Calculated properties

Within r2SCAN ΔSCF on r2SCAN+rVV10 geometries, a surface Ga atom (bonded to 4 O, and to N of the adsorbate; 0.8 Å below the adsorbate-free surface's top heavy atom) beside intact adsorbed Ti(NMe2)4 on amorphous InGaZnO4 with 6.9 OH per nm² (coverage 0.86 per nm²) (remark: its lab check passed, but had no case like this; one small patch, and a learned potential made the glass; the surface is metastable, as it has a lower form) is found to have a Ga 2p3/2 CLS relative to the substrate component of -0.05 eV, a Ga 2p3/2 CLS in the initial-state approximation, relative to the substrate peak of -0.24 eV and a final-state contribution to the Ga 2p3/2 core-level shift relative to the substrate peak of 0.19 eV.

A Ga atom (in C4H10Ga; bonded to 2 C, and to 3 Ru of the surface) of reacted GaEt3 (split into C4H10Ga (on Ru) and C2H5 (on Ru)) on Ru(0001)-(2×2) with 0.25 ML of O in hcp sites (areal coverage of 0.99 per square nanometer) was studied in RPBE ΔSCF on r2SCAN+rVV10 geometries (remark: not checked against measurements; other products may be lower), where its core-level Ga 2p3/2 binding-energy shift (relative to Ga bonded to 3 C in gaseous GaEt3, after adding the adsorbate-free surface's work function) equals -1.66 eV.

A Ga atom (in Cl3GaHHfO2; bonded to 2 O, and to 2 O of the surface) of the adsorbed product of the step Ga-O-H* + HfCl4 → Ga-O-HfCl3* + HCl (earlier: GaMe3 binds at O-H and loses Me as CH4, then H2O replaces the grafted group's Me with OH, releasing CH4 (twice)) on silanol-terminated SiO2 (α-cristobalite, (101) face) with 4.9 single ≡Si–OH sites per nm² (areal coverage of 0.61 per square nanometer) was studied in HSE06 ΔSCF on r2SCAN+rVV10 geometries (remark: not checked against measurements; the product may have lower forms), where its Ga 2p3/2 core-level shift (CLS) from gallium coordinated to 3 C in an isolated GaMe3 molecule equals 0.95 eV.

Within HSE06 ΔSCF on r2SCAN+rVV10 geometries, a surface Ga atom (bonded to 6 O; 1.5 Å below the surface's top heavy atom; one of 4 alike) of pristine β-Ga2O3(010) (remark: its lab check passed, but had no case like this; the surface is metastable, as it has a lower form) is found to have a Ga 2p3/2 CLS relative to the substrate component of 0.00 eV.